Simulation summary

HSE06 on r²SCAN geometries gives an O atom (bonded to 1 In, 1 Ga and 1 Zn at 1.84 to 2.09 Å) in amorphous In-Ga-Zn oxide (In:Ga:Zn = 2:3:1) (defect-free, quenched sample 8) (remark: such values missed their lab check; a learned potential made the glass) an oxygen-17 quadrupolar coupling C_Q of 5.03 MHz.

binary-encounter-Bethe (BEB) theory on G0W0 levels//ωB97X-D3(BJ) gives gaseous TaCl3(OEt) (name: trichloro(ethoxo)tantalum) (remark: not checked against measurements) a total electron-impact ionization cross section at 8 eV of 0.108 Å², a total electron-impact ionization cross section at 10 eV of 0.357 Å², a total electron-impact ionization cross section at 12 eV of 0.711 Å², a total electron-impact ionization cross section at 15 eV of 3.31 Å², a total electron-impact ionization cross section at 20 eV of 8.54 Å² and a total electron-impact ionization cross section at 30 eV of 15.6 Å².

r²SCAN+rVV10 gives a neutral P atom on N's site in H-terminated GaN(0001)-(2×2) with N adatoms (surface cell area 1.05 nm²) (remark: this method missed its lab check) an E_seg (layer 6 → adatom site), negative if favorable of -2.34 eV, a ΔE_seg(L6→L2), negative for favourable segregation of -3.17 eV and a segregation energy from layer 6 to layer 4, negative if favorable of -0.25 eV.

r²SCAN+rVV10 predicts that the reaction In-O + NH3 → In-NH2 + H-O of one molecule with one In-O bond in amorphous InGaZnO4 network (at one In–O bond of 2.09 Å, chosen for a low-energy transition state, attacked In 5-coordinate in O, leaving O bonded to 1 Zn and 2 In at 93° and 132° to the bond, post-reaction structure) (remark: a learned potential made the glass; other bonds change too) has a net charge on the attacked In by Bader partitioning of 1.83 e, a q_Bader(leaving O) of -1.29 e, a Bader charge of the molecule-derived N of -1.35 e and a net atomic charge of the transferred H from Bader analysis of 0.62 e.

hybrid DFT (HSE06) predicts that Fe on Ga's site next to Li on Ga's site in wurtzite GaN in P63mc (charge -1, spin 3, about Cs symmetry, nucleus: N with 1 Fe at 1.88 Å, 2 Ga at 1.90 Å and 1 Li at 2.00 Å, 1.88 Å from the atom with the most spin) (remark: a state with opposed spins is lower; not HSE06's ground state) has a ¹⁴N HFC principal value Aii (lowest in magnitude) of 3.17 MHz, an intermediate-magnitude principal value of the ¹⁴N hyperfine tensor of 4.97 MHz, a largest-magnitude principal value of the ¹⁴N hyperfine tensor of 6.08 MHz and a core spin-polarisation contribution to the ¹⁴N Fermi contact term of -2.21 MHz.

RPBE//r²SCAN+rVV10 gives the removal of one surface atom as SiI(g) on initially bare Si(100), with buckled dimers (p(2×2)), after adsorbing 1.7 I per nm² (1.18 nm² cell) (remark: not checked against measurements; an upper bound) a removal energy of the most easily removed site found, with surface species providing any ligands of 4.88 eV.

hybrid DFT (HSE06) predicts that the hydrogen–lanthanum complex (H_i–La_Al) in α-Al2O3 (energetically preferred configuration in each charge state) (remark: not checked against measurements) has a change in charged-state formation energy at EF = VBM, q = +1, hydrostatic ΔV/V = -1.5% of 509 meV, a change in charged-state formation energy at EF = VBM, q = +1, hydrostatic ΔV/V = +1.5% of -498 meV, a formation enthalpy change of the defect in charge state +1 with -2% equibiaxial strain in the (001) plane, Fermi energy at the valence-band edge of 1394 meV, a formation enthalpy change of the defect in charge state +1 with +2% equibiaxial strain in the (001) plane, Fermi energy at the valence-band edge of -1105 meV, a change in defect formation energy at -1% strain under uniaxial stress along [100] for charge state +1, most favorable orientation, Fermi level at the VBM of 216 meV and a change in defect formation energy at +1% strain under uniaxial stress along [100] for charge state +1, most favorable orientation, Fermi level at the VBM of -216 meV.

hybrid DFT (HSE06) gives Ca on La's site in cubic La2O3 in Ia-3 (on the 24d site with 6 O neighbours at a mean 2.45 Å, with the pure elements as reservoirs) (remark: a hybrid suits this metal reservoir poorly; not checked against measurements) a midgap formation energy of 2.50 eV, a stable charge state q at midgap EF of -1 e, a charge-state +2 formation energy (EF at the VB maximum) of 2.66 eV, a charge-state +1 formation energy (EF at the VB maximum) of 2.92 eV and a charge-state -1 formation energy (EF at the VB maximum) of 4.97 eV.

BEEF-vdW on rev-vdW-DF2 geometries gives an ordered monolayer of the carboxylic acid C12H22O2 (R-COOH → RCOO* + ½ H2, R = undec-10-enyl) on clean Co(0001) single-crystal surface (remark: not checked against measurements; a small difference, which magnifies errors) a ΔE_rxn per additional molecule for a coverage change from 3.81 to 4.76 nm⁻² (exothermic if negative) of -1.1 eV and a ΔE_rxn per additional molecule for a coverage change from 4.76 to 5.44 nm⁻² (exothermic if negative) of 0.0 eV.

HSE06 on r²SCAN geometries gives an O atom (bonded to 2 In and 2 Zn at 1.99 to 2.40 Å) in amorphous multicomponent oxide with In, Ga and Zn cations in a mole ratio of 1:1:4 (quenched structure 6, no defects) (remark: such values missed their lab check; a learned potential made the glass) an oxygen-17 quadrupolar coupling C_Q of -2.57 MHz.

r²SCAN+rVV10 gives a vacuum-separated ZrO2 (-111) slab containing 6 cation layers and constructed from the monoclinic structure (space group P21/c) (2 Zr of the outermost cation layer replaced by Nd, with 1 O vacancy, per 44 Å² cell, no adsorbates) (remark: this method missed its lab check) a segregation energy relative to the film midplane, with E_seg < 0 meaning segregation is favourable of -1.200 eV per Nd.

r²SCAN+rVV10 predicts that Pd_1 on bare monoclinic HfO2(-111) (remark: this method missed its lab check on metal adatoms) has an E_ads (vs. isolated atom, negative = bound) of -2.379 eV.